When Ti6MnSb (space group Pm-3) is calculated with r2SCAN meta-GGA, the formation energy is -0.24 eV/atom.
When Ni2Pt3 (space group C2/m) (double counting: fixed, bands: pbesol, kelvin: 600) is calculated with PBEsol+DMFT at 600 K with a fixed double counting, paramagnetic, the paramagnet's gap by DMFT is 0.0 eV, the mass enhancement by DMFT is 1.48, the electronic heat capacity coefficient γ by DMFT, per formula unit is 33.4 mJ/(mol K²), the paramagnet's largest lasting local moment along one axis by DMFT is 0.33 μB and the largest instantaneous local moment along one axis by DMFT is 1.06 μB.